compound & symmetry & functional & result \\
\hline
CuPd$_2$V & #123 & PBEsol+DMFT & largest lasting moment of a d shell in the paramagnet 0.808 μB; largest instantaneous moment of a d shell 2.128 μB; mass enhancement of the quasiparticles 1.515 \\
GaZn$_2$Mo & #123 & vdW-DF2 & volume 16 Å³/atom \\
RhRuFeGe & #216 & vdW-DF2 & density of states within about 0.2 eV of the Fermi level 0.918 states/eV per atom; mean Fermi velocity 1.910 10⁵ m/s; spin polarisation near the Fermi level -70.81 %; largest spin moment on one atom 3.013 μB \\
NaCuC2 & P4/mmm & PBEsol & shear modulus (Hill average) 23.01 GPa; Young's modulus (Hill average) 59.23 GPa; elastic constant C11 42.09 GPa; elastic constant C12 14.38 GPa; elastic constant C13 3.13 GPa \\